DFT results

Compound	Symmetry	Case	Method	Density of electronic states g(E) within roughly 0.4 eV on either side of the Fermi level [states/eV per atom]
Si2CGe	P3m1	neutral vacancy on the Si sublattice (4-fold site), 36 atoms per supercell	PBE	0.159